Simulation summary

## orthorhombic ZrPbO₃, tin dopant on a lead site (SnPb), at the 4g position with 4 O nearest neighbors at 2.50 Å on average, using the elemental phases as reservoirs
HSE06 results
remark: not checked against measurements
E_form (E_F at midgap): 0.12 eV
q minimizing the formation energy E_f(q) at E_F = E_g/2 above the VBM: 0.00 e
formation energy E_f of the defect with charge +2 for a Fermi level at the top of the valence band: -2.67 eV
formation energy E_f of the defect with charge 0 for a Fermi level at the top of the valence band: 0.12 eV
formation energy E_f of the defect with charge -2 for a Fermi level at the top of the valence band: 7.65 eV

## ZrHfO₄ (space group P1̄), zinc interstitial (Znᵢ), ordered compound, μ_i set to the pure elements
rev-vdW-DF2 with HSE06 band edges results
remark: a lower state may be missing; not checked against measurements
E_form (E_F at midgap): 1.84 eV
q minimizing the formation energy E_f(q) at E_F = E_g/2 above the VBM: 2 e

## AlSb (space group F4̄3m), magnesium interstitial (Mgᵢ), chemical potentials referenced to the elemental phases
rev-vdW-DF2 with HSE06 band edges results
remark: a lower state may be missing; the guest may have taken a host atom's site; not checked against measurements
E_form (E_F at midgap): 1.36 eV
q minimizing the formation energy E_f(q) at E_F = E_g/2 above the VBM: 0.00 e

## wurtzite ZnO (space group P6₃mc), gallium dopant on a zinc site (GaZn), chemical potentials referenced to the elemental phases
rev-vdW-DF2 with HSE06 band edges results
remark: not checked against measurements
E_form (E_F at midgap): -1.79 eV
q minimizing the formation energy E_f(q) at E_F = E_g/2 above the VBM: 1 e

## α-SnO (space group P4/nmm), barium dopant on a tin site (BaSn), chemical potentials referenced to the elemental phases
HSE06 results
remark: an unsure finite-size correction; not checked against measurements
E_form (E_F at midgap): -2.77 eV
q minimizing the formation energy E_f(q) at E_F = E_g/2 above the VBM: 0.00 e
formation energy E_f of the defect with charge 0 for a Fermi level at the top of the valence band: -2.77 eV

## cubic Y2O3 (space group Ia-3), C on O's site, in the growth that favours it most, with chemical potentials relative to the elements of -0.22 eV for C and -5.88 eV for O
r2SCAN with HSE06 band edges results
remark: not checked against measurements
E_form (E_F at midgap): 3.25 eV

## zinc-blende GaP, germanium dopant on a gallium site (GeGa), chemical potentials referenced to the elemental phases
rev-vdW-DF2 with HSE06 band edges results
remark: not checked against measurements
E_form (E_F at midgap): 1.21 eV
q minimizing the formation energy E_f(q) at E_F = E_g/2 above the VBM: 1 e

## hexagonal La2O3 (space group P-3m1), interstitial Li, with the pure elements as reservoirs
HSE06 results
remark: a lower state may be missing; not checked against measurements
E_form (E_F at midgap): 0.01 eV
q minimizing the formation energy E_f(q) at E_F = E_g/2 above the VBM: 1 e
formation energy E_f of the defect with charge +1 for a Fermi level at the top of the valence band: -2.63 eV
formation energy E_f of the defect with charge 0 for a Fermi level at the top of the valence band: 2.18 eV

## hafnon (HfSiO₄), gallium dopant on a hafnium site (GaHf), chemical potentials referenced to the elemental phases
r2SCAN with HSE06 band edges results
remark: not checked against measurements
E_form (E_F at midgap): 6.82 eV
q minimizing the formation energy E_f(q) at E_F = E_g/2 above the VBM: -1 e

## YAG (Al₅Y₃O₁₂), hafnium dopant on an aluminum site (HfAl), at the 16a Wyckoff position, CN = 6 (O), d_avg = 1.92 Å, Δμ_i = 0 for all exchanged species, referenced to the pure elements
HSE06 results
remark: a hybrid suits this metal reservoir poorly; not checked against measurements
E_form (E_F at midgap): -1.46 eV
q minimizing the formation energy E_f(q) at E_F = E_g/2 above the VBM: 1 e
formation energy E_f of the defect with charge +1 for a Fermi level at the top of the valence band: -4.61 eV

## hexagonal CdS, ruthenium interstitial (Ruᵢ), chemical potentials referenced to the elemental phases
rev-vdW-DF2 with HSE06 band edges results
remark: a lower state may be missing; not checked against measurements
E_form (E_F at midgap): 3.16 eV
q minimizing the formation energy E_f(q) at E_F = E_g/2 above the VBM: 2 e

## monoclinic ZrO2 (space group P21/c), interstitial Ar, with the pure elements as reservoirs
HSE06 results
remark: a lower state may be missing; not checked against measurements
E_form (E_F at midgap): 6.55 eV
q minimizing the formation energy E_f(q) at E_F = E_g/2 above the VBM: 0.00 e
formation energy E_f of the defect with charge +2 for a Fermi level at the top of the valence band: 3.06 eV
formation energy E_f of the defect with charge 0 for a Fermi level at the top of the valence band: 6.55 eV
formation energy E_f of the defect with charge -1 for a Fermi level at the top of the valence band: 11.52 eV

## alpha-quartz GeO₂ (space group P3₁21), phosphorus dopant on a germanium site (PGe), chemical potentials referenced to the elemental phases
r2SCAN with HSE06 band edges results
remark: not checked against measurements
E_form (E_F at midgap): -2.44 eV
q minimizing the formation energy E_f(q) at E_F = E_g/2 above the VBM: 1 e

## rhombohedral AlF₃, oxygen dopant on a fluorine site (OF), chemical potentials referenced to the elemental phases
r2SCAN with HSE06 band edges results
remark: not checked against measurements
E_form (E_F at midgap): 3.76 eV
q minimizing the formation energy E_f(q) at E_F = E_g/2 above the VBM: -1 e

## cubic ZnSe, tin dopant on a zinc site (SnZn), chemical potentials referenced to the elemental phases
HSE06 results
remark: not checked against measurements
E_form (E_F at midgap): 2.26 eV
q minimizing the formation energy E_f(q) at E_F = E_g/2 above the VBM: 2 e
formation energy E_f of the defect with charge +2 for a Fermi level at the top of the valence band: -0.16 eV
formation energy E_f of the defect with charge +1 for a Fermi level at the top of the valence band: 1.06 eV
formation energy E_f of the defect with charge 0 for a Fermi level at the top of the valence band: 2.57 eV

## rhombohedral Bi2Te3 (space group R-3m), As on Te's site, on the 6c site with 3 Bi + 2 Te neighbours at a mean 3.36 Å, with the pure elements as reservoirs
rev-vdW-DF2 with HSE06 band edges results
remark: not checked against measurements
E_form (E_F at midgap): 0.67 eV
q minimizing the formation energy E_f(q) at E_F = E_g/2 above the VBM: -1 e